First-principles data

chalcopyrite CuInTe2, tungsten substitutional on indium (W_In), 25% W doping | r²SCAN | calculated energy gap between occupied and unoccupied states: 0.000 eV
ZnAu2F8 (space group P2_1/c), gallium substitutional on zinc (Ga_Zn), 1 out of 4 | PBE0 (remark: doubtful: the k-mesh, or the interpolation on it, may be too coarse) | calculated energy gap between occupied and unoccupied states: 0.289 eV
InGa5AlAs7 (space group R3m), neutral missing gallium atom (v_Ga) (site 2 of 5), 42 atoms/cell | GGA-PBEsol | calculated energy gap between occupied and unoccupied states: 0.000 eV
SnGe6 (space group P-1), neutral missing tin atom (v_Sn), 28 atoms/cell | HSE | calculated energy gap between occupied and unoccupied states: 0.000 eV